Computed values

Ni2BeZn (Fm-3m)
functional: r2SCAN
largest atomic moment: 0.18 μB
magnetisation: 0.09 T
size of the spin polarisation at Fermi level: 25 %
lead of parallel spins over the best other order: 4 meV per magnetic atom

Ir₂Ta₅B₁₂ (No. 71), no spin
functional: PBE
theoretical band gap: 0.00 eV

Tc3Al (Fm-3m)
functional: r2SCAN
volume: 14.1 Å³/atom

NbSn13 (P4/m)
functional: PBEsol
net moment: 0.00 μB/atom

CsYZnTe3 (Cmcm)
functional: r2SCAN
energy of formation: -1.32 eV/atom

TlTiF6 (R-3)
functional: r2SCAN
theoretical band gap: 0.63 eV

MgAlSiN3 (Cc)
functional: PBE
net moment: 0.00 μB/atom

dicalcium aluminate (No. 55)
functional: HSE06
theoretical least direct gap: 5.33 eV